DFT-HSE06 run on Cr2Ag2SbS6 (space group C2/m) finished: E_f = -0.58 eV/atom